Simulation summary

hybrid DFT (HSE06) run on diffusion of the B interstitial or interstitialcy along the Σ3 (112)[1-10] symmetric tilt grain boundary in diamond-cubic Si, charge 0 (remark: not checked against measurements; a filled level lies in the conduction band, so the defect's own charge may not be the cell's) finished: defect formation energy difference ΔE_f (segregated minus in bulk Si, negative if bound) = -1.33 eV